r2SCAN+rVV10 gives the reaction MoCl5 → MoCl4* + Cl* at a full inhibitor layer of trichloro(propyl)silane (bound by Si(nPr)Cl3 → SiC3H7* + 3 Cl*; 1.3 per nm²), less one molecule per cell, on bare W(110) (1.48 nm² cell) (remark: the inhibitors move aside, over an unknown barrier) a Bader charge of the reacting W atom at the transition state of 0.20 e, a Bader charge of the reacting Mo atom at the transition state of 1.11 e and a Bader charge of the reacting Cl atom at the transition state of -0.60 e.